{"formula": "Cu₃InO₂", "sg": "#166", "case": "(0001) slab, slab thickness = 13.0 Å", "xc": "RPBE", "ionization potential [eV]": 4.08}
{"formula": "Hf₄N₃", "sg": "#139", "case": "(100) slab, slab thickness = 11.2 Å", "xc": "DFT-PBEsol", "surface energy [J/m²]": 1.80}